Simulation summary

- the reaction 3 MoO2Cl2(g) → Mo(s) + 2 MoOCl3(g) + 2 O2(g): CCSD(T) with measured sublimation enthalpies ΔH_298K for the reaction 9.53 eV
- reaction 3 RhCl(PF3)2(g) + 11/2 SiH3CH3(g) → Rh3Si4(s) + 6 PF3(g) + 3/2 SiCl2(g) + 33/4 H2(g) + 11/2 CH3(g): CCSD(T) with measured sublimation enthalpies and rev-vdW-DF2's formation energy of the solid ΔH_298K for the reaction 4.49 eV
- the reaction Rh(acac)(cod)(g) + 23/4 HCHO(g) → Rh(s) + 27/4 CH2CO(g) + CO(g) + 17/4 CH4(g), acac: acetylacetonate, cod: 1,5-cyclooctadiene: ωB97M(2) with measured sublimation enthalpies (remark: the same calculation in ωB97M-V missed its lab check) ΔH_298K for the reaction 1.50 eV
- reaction 3 IrCl(CO)3(g) + 13/2 SiH4(g) → Ir3Si5(s) + 3/2 SiCl2(g) + 9 CO(g) + 13 H2(g): ωB97M(2) with measured sublimation enthalpies and rev-vdW-DF2's formation energy of the solid (remark: the same calculation in ωB97M-V missed its lab check) ΔH_298K for the reaction -0.39 eV
- reaction Ru(tmm)(CO)3(g) + 4 HCOOH(g) → Ru(s) + 11 CO(g) + 7 H2(g), tmm: trimethylenemethane: CCSD(T) with measured sublimation enthalpies ΔH_298K for the reaction 6.95 eV
- reaction Pt(CH3)3Cp(g) + 2 SiH3Cl(g) → PtSi(s) + CpH(g) + SiCl2(g) + 3/2 C2H4(g) + 4 H2(g): CCSD(T) with measured sublimation enthalpies and rev-vdW-DF2's formation energy of the solid ΔH_298K for the reaction -0.29 eV
- reaction Ir(MeCp)(chd)(g) + 63/2 O3(g) → Ir(s) + 12 CO2(g) + 63/2 O2(g) + 15/2 H2O(g), chd: 1,3-cyclohexadiene: ωB97M-V with measured sublimation enthalpies (remark: this method missed its lab check) ΔH_298K for the reaction -128.15 eV
- reaction Ru(acac)2(CO)2(g) + 8/3 SiH2I2(g) → RuSi(s) + SiI4(g) + 2 CH3CHO(g) + 4/3 CH3CCH(g) + 2/3 SiI2(g) + 4 CO(g) + 3 H2(g), acac: acetylacetonate: CCSD(T) with measured sublimation enthalpies and rev-vdW-DF2's formation energy of the solid ΔH_298K for the reaction 5.27 eV